Q: What does r2SCAN on r2SCAN+rVV10 geometries give for a slab model of the orthorhombic Pca21 HfO2 (001) surface (free-standing, 6 cation layers) (polar axis c, 1×2 cell, with 2 × (OH⁻ added on the positive face and H⁺ added on the negative face), doped with 1 Ti for Hf per 52 Å² cell, dopants in the outermost cation layer at the polarization's positive face) (remark: not checked against measurements)?
A: The dissolution energy of rutile TiO2 with displaced host cations forming monoclinic HfO2 is -0.740 eV per Ti.

Q: What does r2SCAN on r2SCAN+rVV10 geometries give for a freestanding Hf0.5Zr0.5O2 membrane with (101) faces and 6 cation layers, derived from the tetragonal P42/nmc polymorph (indexed on a 3.6 × 3.6 × 5.2 Å cell, Hf and Zr in alternate planes, bare, doped with 1 Ti for Hf per 45 Å² cell, dopants in the second cation layer) (remark: not checked against measurements)?
A: The dissolution energy of rutile TiO2 with displaced host cations forming monoclinic HfO2 is 0.081 eV per Ti and the change in E_vac(dopant side) − E_vac(far side) due to doping is 0.08 eV.